Formula & Space group & System & Method & Remark & Result & experiment \\
\hline
AlGa2N3 & Imm2 & neutral N vacancy (next to 1 Al and 3 Ga), 30-atom cell, from the pure elements & SevenNet-0+D3(BJ) (machine-learned potential) & - & energy of formation 4.91 eV & - \\
tiemannite (HgSe) & - & (110) surface plane, t_film = 4.3 Å & r2SCAN+rVV10 & - & ionization potential (IP) 5.56 eV & HgSe (F-43m): ionisation energy 5.8 eV (photoelectric threshold) \\
Ca2CuO2Br2 & - & neutral vacant bromine site in a sheet, 28-atom simulation cell & PBE+D4 & doubtful & mean density of states in a window of roughly ±0.4 eV centred on E_F 0.085 states/eV per atom & - \\
GeSi2C2Sn & P3m1 & N substituting for C (site 4 of 4), 1 in 12 & r2SCAN & - & mean density of states in a window of roughly ±0.4 eV centred on E_F 0.157 states/eV per atom & - \\